Relaxed structures from a DFT study of interstitial Al at the C core of the basal 30° Shockley partial in SiC (P63mc)

They can include metastable forms and reference structures, such as a clean host or a free molecule. Learned potentials proposed many of the starting structures, and made any amorphous part.

The defect in the dipole's cell (AlC448Si448, charge -2, net moment 0.9 μB), relaxed in r2SCAN:
897
Lattice="19.1785 -20.1684 -0.681 18.2296 20.1684 0.7312 0 0 12.3107" pbc="T T T"
Si 20.819 -2.2 0.134
C 15.429 -0.328 0.076
Si 11.856 0.283 0.105
C 17.265 -17.956 0.193
Si 20.833 -17.334 0.198
C 20.899 -5.355 0.244
Si 19.106 -4.729 0.228
C 13.753 -2.861 0.25
C 19.056 -2.833 0.157
C 24.433 -2.802 0.187
Si 15.497 -2.217 0.18
Si 26.208 -2.138 0.199
C 10.162 -0.381 0.17
C 15.552 -15.433 0.289
C 20.888 -15.442 0.256
Si 19.116 -14.811 0.265
C 19.145 -12.913 0.298
C 24.505 -12.927 0.33
Si 15.588 -12.287 0.328
Si 20.93 -12.294 0.3
C 15.594 -10.402 0.324
C 20.935 -10.4 0.308
Si 17.371 -9.771 0.304
Si 22.717 -9.768 0.331
C 12.034 -7.889 0.348
C 17.364 -7.879 0.283
C 22.708 -7.864 0.323
Si 15.583 -7.257 0.295
Si 20.92 -7.246 0.287
C 15.566 -5.374 0.263
Si 13.783 -4.749 0.298
Si 24.473 -4.698 0.282
C 13.808 -12.901 0.366
C 10.259 -10.388 0.423
C 26.291 -10.405 0.397
Si 12.039 -9.769 0.372
Si 10.253 -7.277 0.402
Si 26.285 -7.214 0.399
C 10.249 -5.413 0.4
C 26.28 -5.301 0.363
Si 10.226 -2.254 0.369
Si 28.072 -9.769 0.464
C 28.067 -7.856 0.485
Si 8.482 -4.774 0.487
Si 29.893 -4.699 0.547
C 8.479 -2.905 0.537
C 31.67 -5.351 0.599
C 29.936 -2.802 0.605
Si 4.984 -2.218 0.631
C 3.204 -2.848 0.652
Si 31.749 -2.19 0.69
C 5.042 -0.328 0.714
C 31.875 -0.297 0.837
Si 3.305 0.31 0.756
Si 35.411 0.324 0.834
Si 8.627 0.259 0.913
Si 30.14 0.347 0.911
C 3.42 2.2 0.879
C 30.201 2.243 1.027
Si 7.045 2.795 0.981
Si 33.738 2.847 0.963
C 7.089 4.692 1.024
Si 5.305 5.335 0.982
C 8.836 2.153 1.089
Si 28.482 2.973 1.144
Si 32.02 5.376 1.072
Si 7.115 7.856 1.06
C 28.492 4.829 1.165
Si 10.715 5.317 1.173
Si 26.713 5.422 1.242
C 10.7 7.227 1.154
C 26.711 7.299 1.231
Si 12.481 7.859 1.225
Si 28.491 7.908 1.172
C 12.469 9.759 1.227
Si 24.929 10.403 1.221
C 24.928 12.282 1.21
C 25.001 2.252 1.318
C 12.516 4.704 1.28
C 23.186 4.753 1.324
Si 16.084 5.351 1.34
Si 21.409 5.373 1.346
C 16.057 7.248 1.294
C 21.388 7.264 1.312
Si 17.832 7.876 1.31
Si 23.158 7.898 1.284
C 17.82 9.765 1.295
C 23.152 9.776 1.262
Si 14.252 10.392 1.268
Si 19.598 10.399 1.291
C 14.253 12.292 1.284
C 19.601 12.29 1.295
Si 12.472 12.924 1.253
Si 17.826 12.915 1.306
Si 23.157 12.91 1.259
C 17.846 14.803 1.335
C 23.167 14.789 1.285
Si 16.076 15.438 1.337
Si 21.404 15.431 1.327
Si 25.077 0.353 1.439
C 14.369 2.197 1.429
C 19.715 2.216 1.431
Si 12.554 2.806 1.378
Si 17.926 2.837 1.433
Si 23.228 2.865 1.374
C 17.872 4.727 1.365
C 16.122 17.332 1.397
Si 17.912 17.964 1.41
C 23.347 -0.298 1.528
Si 19.811 0.32 1.538
C 17.986 19.857 1.487
C 18.064 -0.32 1.579
Si 14.494 0.297 1.587
C 19.924 -17.959 1.722
Si 18.162 -17.328 1.741
C 16.395 -2.843 1.726
C 21.733 -2.824 1.695
Si 18.15 -2.209 1.684
Si 23.503 -2.182 1.691
C 12.764 -0.344 1.652
C 18.215 -15.438 1.799
Si 16.447 -14.806 1.828
Si 21.79 -14.817 1.807
C 21.821 -12.916 1.839
Si 18.255 -12.29 1.841
C 18.262 -10.401 1.843
Si 20.041 -9.77 1.844
C 14.7 -7.883 1.843
C 20.032 -7.873 1.828
Si 18.247 -7.252 1.817
C 18.226 -5.364 1.778
C 23.583 -5.337 1.823
Si 16.439 -4.735 1.787
Si 21.783 -4.72 1.777
C 27.205 -2.723 1.819
Si 12.841 -2.23 1.781
C 16.474 -12.911 1.86
Si 12.927 -12.272 1.915
Si 23.609 -12.299 1.865
C 12.93 -10.395 1.904
C 23.613 -10.399 1.879
Si 14.706 -9.77 1.866
Si 25.396 -9.764 1.926
C 25.389 -7.85 1.928
Si 12.92 -7.265 1.875
Si 23.599 -7.234 1.867
C 12.909 -5.391 1.853
Si 11.131 -4.764 1.912
Si 27.19 -4.656 1.908
C 11.111 -2.894 1.893
Si 9.367 -9.767 1.97
C 9.364 -7.892 1.952
Si 7.588 -7.273 2.009
Si 28.965 -7.225 2.041
C 7.589 -5.406 2.026
C 28.974 -5.319 2.055
Si 5.828 -4.754 2.091
C 5.84 -2.869 2.148
Si 7.617 -2.254 2.106
Si 29.05 -2.158 2.146
Si 32.578 -4.722 2.161
C 32.625 -2.826 2.228
Si 2.332 -2.21 2.203
Si 34.424 -2.199 2.264
C 7.613 -0.373 2.257
C 2.391 -0.316 2.275
Si 0.648 0.32 2.307
Si 5.915 0.292 2.28
Si 27.636 0.552 2.349
C 34.511 -0.306 2.362
Si 32.756 0.332 2.402
Si 4.327 2.823 2.443
C 29.272 -0.293 2.456
C 6.095 2.18 2.47
C 32.842 2.22 2.498
C 4.389 4.717 2.502
Si 31.092 2.863 2.568
C 31.126 4.752 2.617
Si 8.007 5.306 2.588
C 8.014 7.222 2.606
C 27.621 2.37 2.708
Si 9.799 2.733 2.68
C 9.803 4.658 2.669
Si 29.373 5.419 2.696
C 29.379 7.297 2.703
Si 9.797 7.851 2.679
C 9.79 9.758 2.695
Si 25.854 2.919 2.827
C 25.83 4.792 2.799
Si 13.404 5.334 2.823
Si 24.058 5.398 2.846
C 13.382 7.238 2.779
C 24.046 7.282 2.821
Si 15.159 7.868 2.822
Si 20.497 7.884 2.848
Si 25.822 7.906 2.776
C 15.147 9.761 2.813
C 20.487 9.769 2.829
C 25.818 9.779 2.753
Si 11.571 10.394 2.756
Si 16.927 10.395 2.832
Si 22.264 10.402 2.805
C 11.569 12.301 2.778
C 16.93 12.291 2.841
C 22.265 12.288 2.801
Si 15.152 12.916 2.832
Si 20.493 12.914 2.833
C 11.638 2.168 2.898
C 22.362 2.23 2.932
C 15.2 4.717 2.881
C 20.533 4.736 2.897
Si 18.751 5.361 2.896
C 18.725 7.256 2.855
C 15.174 14.807 2.862
C 20.508 14.797 2.86
Si 18.742 15.435 2.882
C 18.78 17.326 2.938
C 26.056 -0.248 2.993
Si 22.451 0.335 3.048
C 17.049 2.208 2.982
Si 15.248 2.823 2.961
Si 20.583 2.848 2.955
C 15.404 -0.329 3.143
C 20.708 -0.312 3.093
Si 17.15 0.31 3.098
C 19.055 -2.835 3.236
Si 20.817 -2.2 3.213
Si 11.782 0.258 3.161
C 17.265 -17.955 3.271
Si 20.827 -17.331 3.278
C 20.885 -15.44 3.335
Si 19.114 -14.809 3.344
C 15.562 -5.373 3.34
C 20.898 -5.355 3.322
Si 19.105 -4.729 3.306
C 13.739 -2.857 3.322
C 24.449 -2.789 3.264
Si 15.485 -2.217 3.254
Si 26.236 -2.118 3.283
C 15.553 -15.432 3.366
C 13.809 -12.901 3.444
C 19.143 -12.912 3.376
C 24.504 -12.928 3.406
Si 15.588 -12.287 3.406
Si 20.929 -12.293 3.379
C 15.594 -10.401 3.402
C 20.935 -10.4 3.387
Si 12.038 -9.769 3.449
Si 17.37 -9.771 3.382
Si 22.716 -9.767 3.41
C 12.034 -7.889 3.425
C 17.363 -7.878 3.361
C 22.707 -7.865 3.401
Si 15.581 -7.256 3.372
Si 20.919 -7.247 3.365
C 26.283 -5.301 3.439
Si 13.777 -4.745 3.373
Si 24.48 -4.692 3.359
C 10.198 -0.475 3.363
C 10.259 -10.388 3.5
C 26.291 -10.406 3.475
Si 28.072 -9.77 3.542
Si 10.256 -7.272 3.477
Si 26.286 -7.214 3.476
C 10.254 -5.405 3.472
Si 10.227 -2.252 3.458
C 28.067 -7.856 3.562
Si 8.48 -4.788 3.553
Si 29.892 -4.7 3.629
C 8.475 -2.93 3.591
C 31.67 -5.351 3.678
C 3.192 -2.853 3.727
C 29.932 -2.804 3.695
Si 4.967 -2.229 3.703
Si 8.638 0.231 3.715
Si 31.745 -2.186 3.775
C 4.987 -0.336 3.778
Si 3.27 0.312 3.831
C 31.856 -0.294 3.934
Si 35.412 0.324 3.913
Si 30.101 0.355 4.007
C 3.41 2.201 3.958
Si 7.041 2.783 4.046
Si 33.738 2.848 4.041
C 8.819 2.118 4.131
C 30.204 2.241 4.111
C 7.086 4.685 4.099
Si 5.304 5.334 4.058
Si 32.021 5.376 4.15
Si 7.115 7.854 4.137
Si 28.477 2.93 4.231
C 28.487 4.804 4.246
Si 10.705 5.293 4.234
C 10.696 7.213 4.228
Si 28.491 7.909 4.249
Si 26.716 5.416 4.32
C 26.712 7.296 4.309
Si 12.477 7.853 4.302
C 12.467 9.755 4.305
C 23.151 9.775 4.34
Si 14.25 10.391 4.346
Si 24.928 10.401 4.299
C 24.926 12.278 4.288
Si 12.472 12.923 4.331
Si 23.156 12.906 4.336
C 25.001 2.261 4.392
Si 12.539 2.79 4.434
Si 23.229 2.866 4.449
C 12.511 4.693 4.353
C 17.873 4.726 4.442
C 23.186 4.754 4.401
Si 16.084 5.35 4.416
Si 21.409 5.373 4.423
C 16.058 7.247 4.372
C 21.387 7.264 4.389
Si 17.832 7.876 4.388
Si 23.157 7.897 4.361
C 17.82 9.765 4.373
Si 19.598 10.398 4.369
C 14.252 12.291 4.362
C 19.601 12.29 4.373
Si 17.826 12.915 4.384
C 17.846 14.802 4.413
C 23.162 14.783 4.36
Si 16.076 15.438 4.415
Si 21.399 15.427 4.403
Si 25.115 0.37 4.5
C 14.361 2.194 4.503
C 19.714 2.215 4.509
Si 17.925 2.835 4.509
C 16.122 17.332 4.474
Si 17.911 17.964 4.489
C 23.366 -0.29 4.589
Si 19.806 0.319 4.614
C 17.986 19.858 4.568
C 12.756 -0.348 4.726
C 18.058 -0.321 4.652
Si 14.482 0.294 4.663
C 19.925 -17.959 4.804
Si 18.162 -17.329 4.821
C 16.391 -2.844 4.8
C 21.737 -2.822 4.77
Si 18.147 -2.21 4.759
Si 23.507 -2.175 4.764
C 18.215 -15.438 4.878
Si 16.447 -14.806 4.907
Si 21.793 -14.82 4.886
C 16.474 -12.911 4.938
C 21.823 -12.918 4.917
Si 18.255 -12.291 4.919
Si 23.611 -12.301 4.943
C 18.262 -10.401 4.921
Si 14.706 -9.77 4.944
Si 20.041 -9.77 4.922
C 14.7 -7.884 4.92
C 20.031 -7.873 4.906
Si 18.247 -7.252 4.894
Si 23.599 -7.234 4.943
C 12.908 -5.392 4.929
C 18.225 -5.364 4.856
C 23.584 -5.337 4.897
Si 16.437 -4.736 4.863
Si 21.785 -4.718 4.853
C 27.197 -2.733 4.9
Si 12.833 -2.23 4.858
Si 12.928 -12.272 4.992
C 12.93 -10.395 4.981
C 23.613 -10.4 4.957
Si 9.368 -9.767 5.046
Si 25.396 -9.765 5.003
C 9.364 -7.892 5.027
C 25.39 -7.851 5.005
Si 12.919 -7.266 4.952
Si 11.129 -4.767 4.999
Si 27.188 -4.66 4.986
C 11.104 -2.904 4.993
Si 7.587 -7.276 5.086
Si 28.965 -7.227 5.119
C 7.586 -5.411 5.101
C 28.972 -5.323 5.134
Si 7.599 -2.307 5.128
C 7.546 -0.433 5.06
Si 5.821 -4.766 5.167
Si 32.58 -4.724 5.238
C 5.824 -2.886 5.218
Si 29.021 -2.147 5.225
C 32.631 -2.829 5.304
Si 2.333 -2.211 5.285
Si 34.427 -2.199 5.342
Si 5.878 0.277 5.314
C 2.393 -0.317 5.364
C 34.52 -0.306 5.44
Si 0.649 0.319 5.392
C 29.159 -0.262 5.517
Si 32.769 0.334 5.472
C 6.106 2.162 5.545
Si 4.332 2.816 5.522
C 32.846 2.222 5.575
Si 31.096 2.865 5.643
C 4.394 4.71 5.58
Si 9.802 2.706 5.737
C 9.798 4.636 5.741
C 31.127 4.754 5.694
Si 8.006 5.295 5.66
C 8.013 7.214 5.683
C 27.592 2.373 5.78
Si 29.374 5.422 5.765
C 29.38 7.299 5.778
Si 9.796 7.844 5.752
C 9.789 9.753 5.772
C 25.818 9.779 5.831
Si 11.57 10.391 5.833
Si 25.84 2.93 5.902
C 25.824 4.799 5.879
Si 13.402 5.327 5.894
Si 24.055 5.401 5.924
C 13.381 7.232 5.855
C 18.726 7.255 5.933
C 24.045 7.284 5.899
Si 15.158 7.866 5.899
Si 20.497 7.884 5.926
Si 25.821 7.906 5.853
C 15.146 9.759 5.891
C 20.487 9.769 5.907
Si 16.927 10.394 5.909
Si 22.264 10.401 5.884
C 11.569 12.299 5.856
C 16.93 12.29 5.919
C 22.265 12.287 5.881
Si 15.152 12.915 5.91
Si 20.494 12.913 5.912
C 15.175 14.805 5.94
C 20.509 14.796 5.94
C 25.949 -0.286 6.048
C 11.635 2.156 5.969
C 22.366 2.23 6.01
Si 15.247 2.821 6.031
Si 20.585 2.847 6.032
C 15.199 4.715 5.957
C 20.534 4.736 5.974
Si 18.751 5.36 5.973
Si 18.743 15.434 5.961
C 18.78 17.326 6.018
Si 22.461 0.335 6.116
Si 27.59 0.555 6.144
C 17.048 2.207 6.057
C 15.413 -0.332 6.213
C 20.713 -0.312 6.167
Si 11.77 0.256 6.216
Si 17.153 0.31 6.172
C 19.055 -2.834 6.311
C 24.433 -2.802 6.343
Si 15.488 -2.219 6.329
Si 20.819 -2.2 6.289
C 17.265 -17.957 6.351
Si 20.837 -17.336 6.358
C 15.552 -15.433 6.445
C 20.891 -15.444 6.414
Si 19.117 -14.812 6.422
C 17.363 -7.879 6.439
Si 15.582 -7.257 6.45
Si 20.92 -7.247 6.443
C 15.563 -5.374 6.418
C 20.899 -5.355 6.399
Si 13.779 -4.749 6.447
Si 19.105 -4.729 6.383
Si 24.474 -4.698 6.437
C 13.743 -2.863 6.395
Si 26.208 -2.138 6.355
C 13.808 -12.902 6.522
C 19.146 -12.914 6.454
C 24.508 -12.935 6.484
Si 15.588 -12.287 6.484
Si 20.931 -12.296 6.457
C 15.594 -10.402 6.479
C 20.935 -10.401 6.465
Si 12.039 -9.77 6.526
Si 17.37 -9.771 6.46
Si 22.717 -9.769 6.488
C 12.035 -7.89 6.503
C 22.708 -7.865 6.479
C 26.281 -5.302 6.519
Si 8.427 0.138 6.454
C 10.259 -10.388 6.578
C 26.291 -10.409 6.553
Si 28.072 -9.772 6.619
C 28.067 -7.858 6.64
Si 10.255 -7.278 6.554
Si 26.285 -7.215 6.555
C 10.25 -5.416 6.551
Si 8.479 -4.789 6.627
C 8.47 -2.929 6.649
Si 10.22 -2.272 6.552
C 10.138 -0.432 6.598
Si 29.893 -4.699 6.702
C 31.67 -5.352 6.755
C 3.201 -2.852 6.806
C 29.936 -2.802 6.761
Si 4.981 -2.227 6.785
Si 31.749 -2.19 6.846
C 5.032 -0.336 6.868
Si 3.303 0.306 6.915
C 31.875 -0.297 6.993
Si 35.413 0.323 6.994
C 3.426 2.196 7.041
Si 30.141 0.347 7.067
Si 7.051 2.768 7.138
Si 33.738 2.847 7.12
Si 5.31 5.325 7.136
C 8.838 2.075 7.212
C 30.201 2.243 7.183
C 7.097 4.672 7.176
Si 32.02 5.375 7.228
Si 7.117 7.85 7.214
Si 28.482 2.973 7.299
C 28.492 4.829 7.32
Si 10.711 5.289 7.3
C 10.696 7.207 7.302
Si 28.491 7.908 7.327
C 12.512 4.685 7.428
Si 26.713 5.422 7.397
C 16.057 7.246 7.448
C 26.711 7.299 7.387
Si 12.477 7.851 7.377
Si 23.158 7.897 7.44
C 12.466 9.753 7.382
C 23.151 9.775 7.418
Si 14.25 10.389 7.423
Si 19.598 10.398 7.447
Si 24.929 10.402 7.378
C 14.252 12.29 7.44
C 24.928 12.28 7.368
Si 12.472 12.923 7.408
Si 23.157 12.906 7.416
C 23.165 14.782 7.442
C 25.001 2.252 7.473
Si 12.551 2.784 7.502
Si 23.228 2.865 7.529
C 17.872 4.726 7.519
C 23.186 4.753 7.48
Si 16.083 5.349 7.491
Si 21.409 5.373 7.501
C 21.388 7.264 7.467
Si 17.832 7.876 7.465
C 17.82 9.764 7.45
C 19.601 12.29 7.451
Si 17.826 12.915 7.462
C 17.847 14.802 7.492
Si 16.077 15.438 7.493
Si 21.403 15.428 7.482
Si 25.077 0.353 7.594
C 14.367 2.189 7.577
C 19.714 2.215 7.585
Si 17.925 2.835 7.584
C 16.123 17.332 7.554
Si 17.913 17.964 7.57
C 18.061 -0.321 7.727
C 23.347 -0.298 7.683
Si 14.5 0.289 7.726
Si 19.809 0.319 7.69
C 17.988 19.857 7.652
Si 18.148 -2.21 7.836
Si 23.503 -2.182 7.846
C 12.773 -0.36 7.788
C 19.93 -17.962 7.881
Si 18.166 -17.331 7.898
C 18.226 -5.364 7.933
Si 16.438 -4.736 7.94
Si 21.783 -4.72 7.932
C 16.392 -2.843 7.877
C 21.733 -2.824 7.85
Si 12.844 -2.246 7.93
C 18.217 -15.44 7.955
Si 16.449 -14.807 7.984
Si 21.8 -14.825 7.964
C 16.475 -12.912 8.015
C 21.826 -12.922 7.995
Si 18.256 -12.292 7.997
Si 23.615 -12.307 8.021
C 18.262 -10.402 7.999
C 23.614 -10.404 8.035
Si 14.706 -9.771 8.022
Si 20.041 -9.771 7.999
C 14.701 -7.885 7.998
C 20.032 -7.873 7.983
Si 12.921 -7.269 8.03
Si 18.247 -7.252 7.972
Si 23.599 -7.234 8.022
C 12.912 -5.397 8.008
C 23.583 -5.337 7.978
C 27.205 -2.723 7.974
Si 12.927 -12.272 8.071
C 12.929 -10.394 8.06
Si 9.367 -9.766 8.125
Si 25.396 -9.766 8.08
C 9.365 -7.891 8.107
C 25.389 -7.852 8.083
Si 11.132 -4.786 8.071
Si 27.19 -4.656 8.063
C 11.114 -2.927 8.063
C 7.659 -0.418 8.076
Si 7.59 -7.269 8.167
Si 28.965 -7.226 8.196
C 7.593 -5.398 8.183
C 28.974 -5.319 8.21
Si 5.829 -4.755 8.245
Si 7.62 -2.253 8.201
Si 32.578 -4.722 8.317
C 5.844 -2.877 8.298
Si 29.05 -2.158 8.301
Al 9.438 0.306 8.347
C 32.625 -2.826 8.383
Si 2.343 -2.211 8.363
Si 34.424 -2.2 8.42
C 2.415 -0.318 8.445
Si 6.013 0.269 8.41
C 34.511 -0.306 8.52
Si 0.663 0.317 8.471
Si 27.635 0.552 8.504
C 29.272 -0.293 8.611
Si 32.756 0.332 8.558
C 6.142 2.156 8.638
Si 4.357 2.805 8.605
C 32.842 2.22 8.653
Si 31.092 2.863 8.724
C 4.404 4.702 8.659
Si 8.003 5.294 8.743
C 9.81 4.66 8.829
C 31.126 4.752 8.773
C 8.015 7.211 8.761
Si 9.797 7.844 8.829
C 9.79 9.752 8.848
C 27.62 2.37 8.863
Si 9.859 2.781 8.902
Si 29.373 5.42 8.851
C 13.381 7.232 8.932
C 29.379 7.297 8.859
Si 25.822 7.907 8.932
C 25.818 9.78 8.91
Si 11.571 10.391 8.911
C 11.569 12.299 8.933
Si 25.854 2.919 8.982
C 15.2 4.714 9.033
C 25.829 4.792 8.955
Si 13.403 5.328 8.97
Si 24.058 5.398 9.002
C 18.725 7.255 9.01
C 24.047 7.282 8.977
Si 15.159 7.866 8.976
Si 20.497 7.884 9.004
C 15.146 9.759 8.968
C 20.488 9.769 8.984
Si 16.927 10.394 8.987
Si 22.264 10.403 8.962
C 16.93 12.29 8.997
C 22.266 12.288 8.96
Si 15.151 12.915 8.987
Si 20.495 12.914 8.99
C 15.174 14.806 9.017
C 20.512 14.798 9.019
Si 18.745 15.435 9.039
C 26.055 -0.248 9.148
C 11.67 2.142 9.053
C 17.05 2.207 9.135
C 22.362 2.23 9.087
Si 15.25 2.821 9.109
Si 20.583 2.847 9.11
C 20.532 4.736 9.052
Si 18.75 5.36 9.05
C 18.787 17.327 9.096
C 20.706 -0.312 9.247
Si 17.158 0.31 9.249
Si 22.45 0.335 9.202
C 15.415 -0.33 9.293
C 17.266 -17.957 9.426
Si 20.841 -17.339 9.433
C 19.054 -2.834 9.389
C 24.449 -2.789 9.419
Si 15.492 -2.219 9.408
Si 20.816 -2.2 9.367
Si 26.236 -2.118 9.438
Si 11.943 0.232 9.354
C 15.553 -15.433 9.522
C 20.893 -15.447 9.49
Si 19.119 -14.813 9.499
C 19.146 -12.915 9.531
Si 20.932 -12.296 9.534
C 20.935 -10.402 9.542
Si 17.371 -9.772 9.537
C 17.363 -7.878 9.516
Si 15.582 -7.257 9.528
Si 20.919 -7.247 9.52
C 15.564 -5.373 9.496
C 20.898 -5.355 9.477
Si 13.78 -4.751 9.528
Si 19.105 -4.729 9.461
Si 24.48 -4.692 9.514
C 13.744 -2.86 9.477
C 13.809 -12.902 9.599
C 24.514 -12.941 9.562
Si 15.589 -12.288 9.561
C 15.594 -10.402 9.557
C 26.292 -10.408 9.629
Si 12.038 -9.768 9.605
Si 22.717 -9.769 9.565
C 12.033 -7.887 9.581
C 22.707 -7.866 9.556
Si 10.252 -7.272 9.634
Si 26.286 -7.214 9.631
C 10.247 -5.402 9.634
C 26.283 -5.302 9.594
Si 10.256 -2.335 9.631
C 10.258 -10.387 9.656
Si 28.073 -9.771 9.696
C 28.068 -7.857 9.716
Si 8.474 -4.761 9.715
C 10.343 -0.529 9.675
C 31.669 -5.352 9.832
Si 29.892 -4.7 9.784
C 8.469 -2.876 9.754
C 3.214 -2.847 9.886
C 29.932 -2.804 9.85
Si 5.001 -2.223 9.861
Si 31.744 -2.186 9.93
C 5.093 -0.334 9.945
Si 3.337 0.304 9.99
C 31.854 -0.294 10.089
Si 35.416 0.323 10.068
C 3.432 2.193 10.115
Si 30.1 0.355 10.162
Si 7.102 2.727 10.228
Si 33.739 2.847 10.196
Si 5.322 5.314 10.216
C 30.203 2.241 10.267
C 7.119 4.651 10.26
Si 32.021 5.375 10.305
Si 7.118 7.852 10.292
C 8.961 2.095 10.396
Si 28.476 2.93 10.386
C 28.487 4.804 10.401
Si 10.719 5.312 10.403
C 10.699 7.22 10.382
Si 28.49 7.91 10.405
C 24.929 12.284 10.446
C 25.001 2.261 10.547
C 12.516 4.694 10.507
Si 26.715 5.417 10.475
C 16.057 7.247 10.526
C 21.387 7.265 10.544
C 26.712 7.296 10.464
Si 12.481 7.856 10.455
Si 17.832 7.876 10.543
Si 23.158 7.898 10.517
C 12.468 9.756 10.459
C 17.82 9.765 10.528
C 23.152 9.776 10.496
Si 14.251 10.391 10.501
Si 19.598 10.399 10.525
Si 24.929 10.404 10.455
C 14.252 12.291 10.517
C 19.601 12.29 10.529
Si 12.472 12.923 10.486
Si 17.826 12.915 10.54
Si 23.158 12.91 10.494
C 23.17 14.789 10.521
Si 12.562 2.798 10.607
Si 23.228 2.866 10.604
C 17.872 4.726 10.597
C 23.185 4.754 10.556
Si 16.083 5.349 10.57
Si 21.409 5.373 10.578
C 17.847 14.802 10.569
Si 16.077 15.438 10.57
Si 21.408 15.431 10.56
C 16.124 17.332 10.63
Si 17.915 17.964 10.645
C 23.365 -0.289 10.744
Si 25.115 0.37 10.655
C 14.376 2.195 10.661
C 19.714 2.216 10.664
Si 17.925 2.836 10.664
C 17.991 19.857 10.724
C 18.06 -0.32 10.808
Si 14.537 0.297 10.831
Si 19.808 0.32 10.769
C 21.736 -2.821 10.925
Si 18.149 -2.209 10.915
Si 23.506 -2.175 10.919
C 12.827 -0.348 10.92
Si 9.261 0.201 10.892
C 19.929 -17.962 10.955
Si 18.165 -17.331 10.974
C 18.217 -15.44 11.031
Si 21.797 -14.821 11.04
Si 18.247 -7.252 11.05
C 18.226 -5.364 11.011
Si 16.438 -4.736 11.019
Si 21.785 -4.718 11.008
C 16.393 -2.842 10.956
Si 12.858 -2.242 11.025
Si 16.448 -14.807 11.061
C 16.474 -12.912 11.093
C 21.825 -12.919 11.072
Si 12.928 -12.272 11.147
Si 18.256 -12.292 11.074
Si 23.613 -12.304 11.096
C 12.93 -10.394 11.137
C 18.262 -10.402 11.076
C 23.614 -10.402 11.11
Si 14.707 -9.771 11.099
Si 20.041 -9.771 11.076
C 14.702 -7.886 11.076
C 20.032 -7.873 11.06
Si 12.922 -7.27 11.109
Si 23.599 -7.234 11.098
C 12.915 -5.398 11.088
C 23.584 -5.337 11.052
Si 27.188 -4.66 11.141
C 27.196 -2.733 11.055
Si 9.367 -9.766 11.203
Si 25.397 -9.765 11.158
C 9.364 -7.89 11.185
C 25.39 -7.85 11.16
Si 7.591 -7.266 11.244
Si 11.138 -4.788 11.162
C 11.128 -2.93 11.158
Si 28.965 -7.226 11.274
C 7.594 -5.393 11.263
C 28.972 -5.323 11.289
Si 5.832 -4.748 11.326
Si 32.58 -4.723 11.393
C 5.851 -2.862 11.385
Si 2.343 -2.209 11.438
Si 7.624 -2.235 11.351
Si 29.02 -2.147 11.38
C 32.63 -2.829 11.458
Si 34.427 -2.2 11.496
C 2.417 -0.317 11.511
Si 0.662 0.318 11.541
Si 5.981 0.29 11.515
C 7.675 -0.366 11.572
C 34.518 -0.307 11.593
Si 32.769 0.333 11.626
C 29.158 -0.262 11.672
C 6.123 2.174 11.71
C 32.845 2.222 11.73
Si 4.346 2.816 11.676
C 4.399 4.71 11.735
Si 31.096 2.865 11.798
C 31.127 4.754 11.849
Si 8.012 5.305 11.825
C 8.015 7.22 11.839
C 27.591 2.373 11.936
C 9.818 4.686 11.92
Si 29.374 5.422 11.92
C 29.38 7.299 11.933
Si 9.798 7.851 11.912
C 9.79 9.757 11.927
Si 9.843 2.791 11.966
C 25.824 4.799 12.034
C 13.381 7.237 12.011
Si 25.821 7.906 12.008
C 15.147 9.761 12.046
C 25.818 9.779 11.986
Si 11.572 10.393 11.989
Si 22.264 10.403 12.039
C 11.569 12.301 12.011
C 22.266 12.289 12.036
C 11.667 2.182 12.146
Si 25.84 2.93 12.057
C 15.201 4.718 12.114
C 20.533 4.736 12.129
Si 13.405 5.334 12.056
Si 18.751 5.36 12.128
Si 24.055 5.401 12.079
C 18.725 7.255 12.088
C 24.045 7.284 12.054
Si 15.159 7.868 12.054
Si 20.497 7.884 12.081
C 20.488 9.769 12.062
Si 16.927 10.395 12.064
C 16.93 12.29 12.074
Si 15.152 12.916 12.065
Si 20.494 12.915 12.066
C 15.175 14.806 12.094
C 20.511 14.799 12.095
Si 18.745 15.436 12.116
C 25.948 -0.286 12.203
C 17.052 2.209 12.215
C 22.365 2.23 12.165
Si 15.252 2.826 12.195
Si 20.584 2.847 12.188
C 18.786 17.328 12.172
C 20.714 -0.311 12.324
Si 17.164 0.312 12.336
Si 22.462 0.335 12.272
Si 27.589 0.555 12.299
